Simulation summary

According to r2SCAN, the CdGa4P4S(01-120) surface (space group R3m) (CdGa4P4-terminated, with S beneath, from the bulk band edges) has an electron affinity of 3.59 eV.
At the HSE06 level, the ZnMnSiO4(010) surface (space group Cmcm) (terminated by half a layer of O, with Zn beneath, from the bulk band edges) shows an electron affinity of 4.28 eV.
According to HSE06, the Mg4(CN2)N2(210) surface (space group Pnma) (Mg-terminated, with 2 N beneath, from the bulk band edges) has an electron affinity of 1.43 eV.
At the HSE06 level, the (111) surface of bismuth(III) carbonate (Bi2(CO3)3) (space group I213) (terminated by 3 O, with 3 O and BiC3O3 beneath, from the bulk band edges) shows an electron affinity of 2.97 eV.
According to r2SCAN, the BaLa2CoS5(001) surface (space group I4/mcm) (terminated by half a layer of S, with La2S beneath, from the bulk band edges) has an electron affinity of 4.73 eV.
According to r2SCAN, the β-rubidium oxalate(111) surface (O-terminated, with Rb beneath, from the bulk band edges) has an electron affinity of 1.85 eV.
According to HSE06, the CdZn2O3(010) surface (space group Cc) (CdZnO-terminated, with O beneath, from the bulk band edges) has an electron affinity of 4.81 eV.
According to HSE06, the Sr2Bi2O2Se3(010) surface (space group C2/m) (terminated by Se (out of Sr2Bi2O2Se3), with Sr2Bi2O2Se2 (out of Sr2Bi2O2Se3) and Sr2Bi2O2Se3 beneath, from the bulk band edges) has an electron affinity of 3.59 eV.